Simulation summary

aqueous cleavage of the Si-P bond of SiH2(OH)-PH2 (a cluster model of phosphorus-doped silicon) by acid hydrolysis with H3O⁺, 3 further explicit waters, etchant at 1 mol/L, direct path with no adduct / ωB97M-V/C-PCM//B3LYP-D4 (remark: this method missed its lab check; the change with temperature is unreliable; probably too high, as the hydronium must stay beside the bond) / log10 of the pseudo-first-order Eyring rate constant per bond in s⁻¹ at 80 °C and 1 mol/L etchant: 0.5 / log10 of the pseudo-first-order Eyring rate constant per bond in s⁻¹ at 160 °C and 1 mol/L etchant: 1.1
aqueous oxidation of the Si-H bond of SiH(CH3)2-H (a cluster model of hydrogen-rich SiC or SiCO) by HO2⁻, 3 further explicit waters, etchant at 1 mol/L, one-step oxidation / LC-ωPBE-D3(BJ)/SMD//B3LYP-D4 (remark: this method missed its lab check; the change with temperature is unreliable) / log10 of the pseudo-first-order Eyring rate constant per bond in s⁻¹ at 80 °C and 1 mol/L etchant: -5.1
aqueous oxidation of the Si-H bond of Si(OH)3-H by peracetic acid with HF, 3 further explicit waters, etchant at 1 mol/L, its parts already together, multistep oxidation / PBE0-D3(BJ)/SMD//B3LYP-D4 (remark: this method missed its lab check; the change with temperature is unreliable) / log10 of the per-bond transition state theory rate in s⁻¹ at 80 °C with 1 M preformed etchant complex: -0.7
the aqueous cleavage of the Ta-O bond of TaO(OH)2-OTaO(OH)2 (a cluster model of Ta2O5) by HF, 3 further explicit waters, etchant at 1 mol/L, a path on which the metal first binds the new group / LC-ωPBE-D3(BJ)/SMD//B3LYP-D4 (remark: this method missed its lab check; the change with temperature is unreliable; the metal has fewer neighbors than in many solids, so may react far more easily than its film; the metal may hold too few waters; ωB97M-V's barriers on metals are below measured ones; forms with a further bridge, which can be much lower, were left out) / log10 of the pseudo-first-order Eyring rate constant per bond in s⁻¹ at 80 °C and 1 mol/L etchant: 2.0
Si–N bond cleavage in SiF3-NHSi(OH)3 (silicon nitride cluster model) via acid hydrolysis with aqueous H3O⁺, 3 further explicit waters, etchant at 1 mol/L, associative path / PBE0-D3(BJ)/SMD//B3LYP-D4 (remark: this method missed its lab check; the change with temperature is unreliable; ωB97M-V's Si-N barriers are far below those from measured etch rates) / log10 of the pseudo-first-order Eyring rate constant per bond in s⁻¹ at 80 °C and 1 mol/L etchant: 3.1 / log10 of the pseudo-first-order Eyring rate constant per bond in s⁻¹ at 160 °C and 1 mol/L etchant: 2.8
cleavage of the Si–O bond by aqueous F⁻ in the Si(OH)2F-OSi(OH)3 cluster model of SiO2, 4 further explicit waters, etchant at 1 mol/L, associative path / PBE0-D3(BJ)/SMD//B3LYP-D4 (remark: this method missed its lab check; the change with temperature is unreliable) / log10 of the pseudo-first-order Eyring rate constant per bond in s⁻¹ at 80 °C and 1 mol/L etchant: 3.1
Si–O bond cleavage in SiF3-OSiH3 (a cluster model of SiO2) by OH⁻ in aqueous solution, 2 further explicit waters, etchant at 1 mol/L, associative path / PBE0-D3(BJ)/SMD//B3LYP-D4 (remark: this method missed its lab check; the change with temperature is unreliable) / log10 of the pseudo-first-order Eyring rate constant per bond in s⁻¹ at 80 °C and 1 mol/L etchant: 2.3